Relaxed structures from a DFT study of Si on Ga's site at the P core of the Lomer edge dislocation in GaP (F-43m)

They can include metastable forms and reference structures, such as a clean host or a free molecule. Learned potentials proposed many of the starting structures, and made any amorphous part.

The defect in the dipole's cell (Ga279P280Si, charge +1), relaxed in r2SCAN:
560
Lattice="19.1433 -19.3605 -1.9294 19.1434 19.3605 1.9258 0 0 15.4207" pbc="T T T"
Ga 19.172 -17.305 0
P 17.359 -15.883 -0.008
P 21.182 -15.923 -0.003
Ga 19.653 -11.775 -0.003
Ga 23.489 -11.808 -0.003
Ga 15.908 -11.667 -0.001
Ga 12.146 -11.504 0
P 25.489 -10.458 -0.003
P 21.589 -10.392 -0.003
P 10.207 -10.256 -0.001
P 14.077 -10.261 -0.002
P 17.82 -10.338 -0.002
Ga 8.297 -6.414 -0.001
Ga 12.118 -6.413 -0.001
Ga 15.868 -6.31 -0.001
Ga 19.585 -6.224 -0.002
Ga 23.436 -6.216 -0.003
Ga 27.356 -6.14 -0.003
Ga 31.325 -6.13 -0.003
P 10.207 -5.159 -0.001
P 6.461 -5.024 -0.001
P 13.953 -5.024 -0.001
P 17.653 -4.841 -0.002
P 21.461 -4.829 -0.002
P 25.341 -4.776 -0.003
P 33.354 -4.77 -0.003
P 29.338 -4.665 -0.003
Ga 8.995 -1.188 -0.001
Ga 11.417 -1.188 -0.001
Ga 5.323 -0.791 0
Ga 15.087 -0.79 -0.002
Ga 1.464 -0.718 0
Ga 18.94 -0.716 -0.002
Ga 22.82 -0.675 -0.002
Ga 35.873 -0.691 -0.003
Ga 26.751 -0.588 -0.003
Si 31.929 -0.528 -0.003
P 18.798 -18.648 1.929
Ga 21.397 -14.555 1.925
Ga 17.58 -14.512 1.925
P 23.405 -13.203 1.925
P 19.54 -13.146 1.923
P 15.839 -12.994 1.926
Ga 10.207 -8.964 1.927
Ga 14.066 -8.967 1.927
Ga 17.82 -8.997 1.926
Ga 21.592 -9.002 1.925
Ga 25.477 -9.029 1.926
Ga 29.348 -9.035 1.924
P 8.273 -7.705 1.927
P 12.14 -7.705 1.926
P 15.945 -7.626 1.926
P 19.686 -7.592 1.925
P 23.524 -7.617 1.925
P 27.413 -7.565 1.927
Ga 10.207 -3.88 1.927
Ga 6.58 -3.717 1.927
Ga 13.835 -3.716 1.926
Ga 17.459 -3.484 1.926
Ga 21.273 -3.456 1.926
Ga 25.195 -3.384 1.927
Ga 33.514 -3.357 1.901
Ga 29.275 -3.229 1.903
P 8.452 -2.427 1.927
P 11.962 -2.427 1.927
P 4.922 -2.128 1.928
P 15.493 -2.128 1.926
P 19.278 -2.065 1.926
P 23.132 -2.034 1.926
P 35.578 -2.03 1.93
P 27.121 -1.927 1.927
P 31.577 -1.86 1.85
Ga 7.859 1.831 1.927
Ga 12.556 1.832 1.926
Ga 3.887 2.011 1.927
Ga 16.528 2.013 1.926
Ga 20.387 2.058 1.926
Ga 24.172 2.116 1.928
Ga 27.712 2.55 1.919
P 10.206 2.985 1.926
P 5.988 3.33 1.927
P 14.425 3.331 1.926
P 18.374 3.44 1.926
P 22.193 3.49 1.926
P 25.77 3.754 1.919
P 32.949 3.777 1.925
P 29.355 4.104 1.914
Ga 8.266 7.414 1.927
Ga 12.146 7.415 1.926
Ga 16.067 7.555 1.926
Ga 19.904 7.588 1.926
Ga 23.653 7.687 1.925
Ga 27.414 7.852 1.924
P 10.206 8.883 1.926
P 14.066 8.906 1.926
P 17.966 8.973 1.926
P 21.741 9.021 1.925
P 25.483 9.096 1.925
Ga 23.691 13.048 1.925
Ga 16.12 13.147 1.926
Ga 19.974 13.135 1.926
P 18.097 14.533 1.926
P 21.905 14.519 1.926
Ga 34.513 2.115 1.951
Ga 31.018 2.575 1.958
Ga 27.37 -6.123 3.848
Ga 31.324 -6.117 3.845
P 33.341 -4.745 3.838
P 29.353 -4.637 3.845
Ga 31.946 -0.546 3.847
Ga 25.664 5.083 3.848
Ga 29.354 5.357 3.847
P 23.727 6.358 3.85
P 27.422 6.562 3.848
P 31.283 6.567 3.85
Ga 19.179 -17.3 3.856
P 17.373 -15.869 3.855
P 21.189 -15.921 3.854
Ga 19.653 -11.775 3.852
Ga 23.491 -11.807 3.853
Ga 15.909 -11.668 3.855
Ga 12.144 -11.508 3.853
P 25.49 -10.457 3.853
P 21.59 -10.392 3.852
P 10.207 -10.258 3.853
P 14.076 -10.264 3.853
P 17.82 -10.338 3.853
Ga 8.296 -6.415 3.855
Ga 12.118 -6.414 3.854
Ga 15.868 -6.311 3.854
Ga 19.586 -6.223 3.853
Ga 23.439 -6.214 3.853
P 10.207 -5.16 3.854
P 6.461 -5.025 3.854
P 13.953 -5.024 3.854
P 17.654 -4.841 3.853
P 21.463 -4.829 3.853
P 25.345 -4.773 3.854
Ga 8.998 -1.189 3.854
Ga 11.419 -1.189 3.854
Ga 5.331 -0.791 3.856
Ga 15.087 -0.79 3.854
Ga 1.481 -0.716 3.858
Ga 18.94 -0.715 3.854
Ga 22.82 -0.672 3.855
Ga 35.894 -0.669 3.861
Ga 26.765 -0.575 3.862
P 7.428 0.516 3.855
P 12.988 0.516 3.854
P 3.525 0.666 3.856
P 16.892 0.667 3.853
P 20.766 0.712 3.854
P 24.65 0.782 3.855
P 34.062 0.783 3.865
P 28.229 1.285 3.856
P 30.469 1.292 3.864
Ga 10.207 4.451 3.854
Ga 6.151 4.713 3.854
Ga 14.264 4.714 3.854
Ga 18.161 4.807 3.854
Ga 21.975 4.851 3.853
Ga 33.047 5.099 3.86
P 8.247 5.971 3.854
P 12.167 5.971 3.854
P 16.152 6.16 3.854
P 20.016 6.22 3.853
Ga 14.076 10.335 3.853
Ga 17.964 10.361 3.854
Ga 21.739 10.361 3.853
Ga 25.492 10.39 3.852
P 16.029 11.75 3.854
P 23.613 11.733 3.853
P 12.14 11.801 3.854
P 19.872 11.768 3.853
Ga 18.293 15.903 3.854
Ga 22.102 15.875 3.853
P 20.282 17.296 3.855
P 18.797 -18.649 5.781
Ga 21.4 -14.552 5.781
Ga 17.588 -14.503 5.781
P 23.408 -13.201 5.781
P 19.546 -13.14 5.781
P 15.838 -12.995 5.781
Ga 10.207 -8.966 5.782
Ga 14.066 -8.969 5.781
Ga 17.821 -8.997 5.781
Ga 21.593 -9.002 5.78
Ga 25.481 -9.023 5.779
Ga 29.351 -9.029 5.778
P 8.274 -7.707 5.782
P 12.14 -7.706 5.781
P 15.945 -7.628 5.781
P 19.687 -7.592 5.781
P 23.525 -7.616 5.781
P 27.418 -7.556 5.779
Ga 10.208 -3.88 5.782
Ga 6.58 -3.717 5.782
Ga 13.836 -3.716 5.781
Ga 17.46 -3.484 5.781
Ga 21.277 -3.454 5.781
Ga 25.211 -3.374 5.782
Ga 33.487 -3.366 5.779
Ga 29.342 -3.213 5.778
P 8.452 -2.427 5.782
P 11.963 -2.428 5.782
P 4.922 -2.128 5.783
P 15.494 -2.128 5.781
P 19.28 -2.065 5.781
P 23.137 -2.034 5.781
P 35.567 -2.033 5.781
P 27.143 -1.929 5.782
P 31.555 -1.922 5.763
Ga 7.862 1.832 5.782
Ga 12.556 1.832 5.782
Ga 3.892 2.012 5.783
Ga 16.527 2.013 5.781
Ga 20.384 2.059 5.781
Ga 24.169 2.119 5.783
Ga 34.538 2.128 5.791
Ga 27.698 2.573 5.782
Ga 31.002 2.578 5.79
P 10.208 2.986 5.782
P 5.992 3.331 5.782
P 14.424 3.332 5.782
P 18.372 3.441 5.782
P 22.189 3.491 5.781
P 25.756 3.767 5.78
P 32.946 3.77 5.781
P 29.349 4.118 5.78
Ga 8.268 7.416 5.782
Ga 12.147 7.417 5.782
Ga 16.066 7.556 5.781
Ga 19.903 7.588 5.781
Ga 23.653 7.685 5.778
Ga 27.415 7.848 5.777
P 10.207 8.886 5.782
P 14.066 8.908 5.782
P 17.965 8.973 5.782
P 21.741 9.02 5.779
P 25.484 9.094 5.778
Ga 23.691 13.048 5.781
Ga 19.972 13.136 5.781
Ga 16.109 13.163 5.774
P 18.095 14.534 5.781
P 21.904 14.519 5.781
Ga 19.179 -17.3 7.705
P 17.373 -15.869 7.706
P 21.189 -15.921 7.708
Ga 19.654 -11.774 7.71
Ga 23.492 -11.805 7.708
Ga 15.909 -11.668 7.708
Ga 12.144 -11.508 7.71
P 25.492 -10.454 7.708
P 21.59 -10.392 7.709
P 10.206 -10.257 7.71
P 14.076 -10.264 7.71
P 17.82 -10.338 7.709
Ga 8.297 -6.415 7.709
Ga 12.118 -6.414 7.708
Ga 15.869 -6.311 7.708
Ga 19.587 -6.223 7.708
Ga 23.442 -6.211 7.708
Ga 27.375 -6.121 7.707
Ga 31.324 -6.118 7.707
P 10.207 -5.16 7.709
P 6.461 -5.025 7.709
P 13.954 -5.024 7.709
P 17.654 -4.841 7.708
P 21.464 -4.829 7.708
P 25.348 -4.772 7.707
P 33.349 -4.762 7.707
P 29.351 -4.645 7.707
Ga 8.998 -1.189 7.709
Ga 11.419 -1.189 7.709
Ga 5.331 -0.792 7.71
Ga 15.087 -0.791 7.708
Ga 1.48 -0.715 7.71
Ga 18.94 -0.715 7.708
Ga 22.821 -0.671 7.708
Ga 35.885 -0.668 7.707
Ga 26.77 -0.574 7.708
Ga 31.927 -0.57 7.707
P 7.428 0.516 7.71
P 12.988 0.516 7.709
P 3.525 0.666 7.71
P 16.892 0.667 7.708
P 20.765 0.712 7.708
P 24.65 0.783 7.708
P 34.053 0.783 7.707
P 28.229 1.289 7.707
P 30.469 1.29 7.707
Ga 10.208 4.452 7.71
Ga 6.154 4.715 7.71
Ga 14.263 4.716 7.709
Ga 18.16 4.809 7.709
Ga 21.972 4.853 7.709
Ga 25.657 5.091 7.708
Ga 33.044 5.097 7.707
Ga 29.349 5.368 7.707
P 8.248 5.972 7.71
P 12.167 5.973 7.71
P 16.151 6.162 7.71
P 20.013 6.222 7.709
P 23.721 6.363 7.708
P 27.416 6.569 7.708
P 31.283 6.57 7.707
Ga 14.074 10.342 7.707
Ga 17.96 10.367 7.707
Ga 21.739 10.36 7.708
Ga 25.494 10.387 7.708
P 23.615 11.731 7.708
P 12.14 11.81 7.706
P 16.025 11.759 7.705
P 19.872 11.768 7.708
Ga 18.284 15.907 7.71
Ga 22.101 15.875 7.709
P 20.281 17.295 7.709
P 18.798 -18.648 9.633
Ga 21.397 -14.555 9.635
Ga 17.58 -14.512 9.637
P 23.405 -13.203 9.635
P 19.54 -13.146 9.638
P 15.839 -12.994 9.636
Ga 10.207 -8.964 9.637
Ga 14.067 -8.967 9.636
Ga 17.821 -8.997 9.636
Ga 21.593 -9.001 9.636
Ga 25.482 -9.023 9.636
Ga 29.351 -9.028 9.637
P 8.273 -7.705 9.637
P 12.14 -7.705 9.637
P 15.945 -7.626 9.636
P 19.687 -7.592 9.636
P 23.526 -7.615 9.635
P 27.418 -7.556 9.636
Ga 10.208 -3.88 9.636
Ga 6.58 -3.717 9.637
Ga 13.836 -3.716 9.636
Ga 17.46 -3.484 9.635
Ga 21.277 -3.454 9.635
Ga 25.211 -3.374 9.633
Ga 33.487 -3.366 9.636
Ga 29.342 -3.213 9.636
P 8.452 -2.427 9.636
P 11.963 -2.428 9.637
P 4.922 -2.129 9.637
P 15.494 -2.128 9.636
P 19.28 -2.065 9.636
P 23.137 -2.034 9.635
P 35.567 -2.033 9.632
P 27.143 -1.929 9.633
Ga 7.863 1.832 9.637
Ga 12.556 1.832 9.636
Ga 3.892 2.012 9.637
Ga 16.527 2.013 9.636
Ga 20.384 2.059 9.635
Ga 24.169 2.119 9.634
Ga 34.538 2.128 9.622
Ga 27.699 2.573 9.633
Ga 31.002 2.578 9.625
P 10.208 2.986 9.637
P 5.992 3.331 9.637
P 14.424 3.332 9.637
P 18.372 3.441 9.636
P 22.189 3.491 9.636
P 25.756 3.767 9.636
P 32.946 3.77 9.633
P 29.349 4.118 9.635
Ga 8.269 7.418 9.637
Ga 12.147 7.419 9.637
Ga 16.065 7.559 9.637
Ga 19.9 7.591 9.636
Ga 23.652 7.686 9.638
Ga 27.414 7.848 9.638
P 10.208 8.889 9.637
P 14.065 8.912 9.637
P 17.962 8.979 9.637
P 21.74 9.021 9.637
P 25.483 9.094 9.638
Ga 23.691 13.047 9.635
Ga 19.972 13.137 9.636
Ga 16.112 13.157 9.637
P 18.095 14.533 9.636
P 21.905 14.518 9.636
P 31.555 -1.922 9.651
P 34.062 0.783 11.548
Ga 19.172 -17.305 11.561
P 17.359 -15.883 11.569
P 21.182 -15.923 11.563
Ga 19.653 -11.775 11.564
Ga 23.49 -11.807 11.563
Ga 15.908 -11.667 11.563
Ga 12.146 -11.504 11.563
P 25.49 -10.457 11.562
P 21.589 -10.392 11.563
P 10.207 -10.256 11.565
P 14.077 -10.261 11.564
P 17.82 -10.338 11.564
Ga 8.296 -6.414 11.565
Ga 12.118 -6.413 11.564
Ga 15.868 -6.31 11.564
Ga 19.586 -6.223 11.563
Ga 23.439 -6.214 11.562
Ga 27.37 -6.123 11.567
Ga 31.324 -6.117 11.57
P 10.207 -5.159 11.564
P 6.461 -5.024 11.565
P 13.954 -5.024 11.564
P 17.654 -4.841 11.563
P 21.463 -4.829 11.563
P 25.345 -4.773 11.561
P 33.341 -4.745 11.577
P 29.353 -4.637 11.57
Ga 8.998 -1.189 11.564
Ga 11.419 -1.189 11.564
Ga 5.331 -0.792 11.564
Ga 15.087 -0.791 11.563
Ga 1.481 -0.716 11.562
Ga 18.94 -0.715 11.563
Ga 22.82 -0.672 11.561
Ga 35.894 -0.669 11.552
Ga 26.765 -0.575 11.553
Ga 31.946 -0.546 11.567
P 7.428 0.516 11.564
P 12.988 0.516 11.564
P 3.525 0.665 11.565
P 16.892 0.666 11.563
P 20.766 0.712 11.563
P 24.65 0.782 11.561
P 28.229 1.285 11.559
P 30.469 1.292 11.551
Ga 10.207 4.452 11.564
Ga 6.152 4.714 11.565
Ga 14.263 4.715 11.564
Ga 18.161 4.808 11.564
Ga 21.974 4.852 11.563
Ga 25.664 5.083 11.568
Ga 33.047 5.099 11.555
Ga 29.354 5.357 11.568
P 8.247 5.972 11.564
P 12.167 5.973 11.564
P 16.151 6.161 11.563
P 20.015 6.221 11.563
P 23.727 6.358 11.566
P 27.422 6.562 11.568
P 31.283 6.567 11.565
Ga 14.074 10.342 11.566
Ga 17.959 10.367 11.566
Ga 21.738 10.362 11.564
Ga 25.492 10.391 11.564
P 23.613 11.733 11.564
P 12.14 11.81 11.568
P 16.025 11.759 11.569
P 19.871 11.769 11.564
Ga 18.284 15.907 11.562
Ga 22.101 15.875 11.563
P 20.281 17.295 11.562
P 18.771 -18.648 13.491
Ga 21.395 -14.555 13.491
Ga 17.579 -14.512 13.491
P 23.404 -13.204 13.49
P 19.539 -13.146 13.491
P 15.838 -12.995 13.492
Ga 10.207 -8.963 13.492
Ga 14.066 -8.966 13.491
Ga 17.82 -8.997 13.491
Ga 21.591 -9.002 13.49
Ga 25.477 -9.029 13.489
Ga 29.348 -9.035 13.491
P 8.274 -7.705 13.492
P 12.141 -7.704 13.492
P 15.945 -7.626 13.492
P 19.686 -7.592 13.491
P 23.524 -7.617 13.49
P 27.413 -7.565 13.488
Ga 10.207 -3.88 13.492
Ga 6.58 -3.716 13.492
Ga 13.835 -3.715 13.492
Ga 17.459 -3.484 13.491
Ga 21.273 -3.456 13.49
Ga 25.195 -3.384 13.488
Ga 33.513 -3.357 13.513
Ga 29.276 -3.228 13.512
P 8.452 -2.426 13.492
P 11.962 -2.427 13.492
P 4.922 -2.128 13.492
P 15.493 -2.128 13.491
P 19.278 -2.065 13.491
P 23.132 -2.034 13.49
P 35.578 -2.03 13.484
P 27.121 -1.927 13.488
Ga 7.859 1.831 13.492
Ga 12.556 1.832 13.492
Ga 3.887 2.011 13.493
Ga 16.528 2.013 13.491
Ga 20.387 2.058 13.49
Ga 24.172 2.116 13.489
Ga 34.513 2.115 13.462
Ga 27.712 2.55 13.496
Ga 31.018 2.575 13.457
P 10.207 2.986 13.492
P 5.988 3.33 13.492
P 14.425 3.332 13.491
P 18.374 3.44 13.491
P 22.193 3.49 13.491
P 25.77 3.754 13.496
P 32.949 3.777 13.489
P 29.355 4.104 13.501
Ga 8.267 7.415 13.492
Ga 12.146 7.416 13.492
Ga 16.066 7.556 13.492
Ga 19.903 7.588 13.491
Ga 23.653 7.687 13.491
Ga 27.414 7.852 13.491
P 10.207 8.885 13.492
P 14.066 8.908 13.491
P 17.966 8.973 13.491
P 21.741 9.021 13.491
P 25.483 9.096 13.491
Ga 23.69 13.049 13.491
Ga 19.971 13.137 13.491
Ga 16.109 13.163 13.499
P 18.094 14.535 13.491
P 21.904 14.519 13.491
P 31.577 -1.86 13.564
P 7.423 0.516 15.42
P 12.988 0.516 15.419
P 3.513 0.665 15.421
P 16.893 0.666 15.419
P 20.767 0.712 15.418
P 33.98 0.742 15.417
P 24.651 0.782 15.418
P 28.259 1.243 15.418
P 30.525 1.277 15.418
Ga 10.207 4.451 15.419
Ga 6.15 4.713 15.42
Ga 14.264 4.714 15.419
Ga 18.162 4.807 15.419
Ga 21.975 4.851 15.419
Ga 25.662 5.085 15.418
Ga 33.044 5.102 15.418
Ga 29.354 5.368 15.418
P 8.246 5.97 15.419
P 12.167 5.971 15.419
P 16.152 6.16 15.419
P 20.016 6.22 15.419
P 23.726 6.359 15.418
P 27.419 6.566 15.418
P 31.284 6.573 15.417
Ga 14.076 10.335 15.42
Ga 17.964 10.361 15.419
Ga 21.739 10.361 15.418
Ga 25.492 10.391 15.418
P 23.613 11.733 15.418
P 12.14 11.801 15.42
P 16.029 11.75 15.419
P 19.872 11.768 15.419
Ga 18.293 15.903 15.419
Ga 22.102 15.875 15.419
P 20.281 17.296 15.417
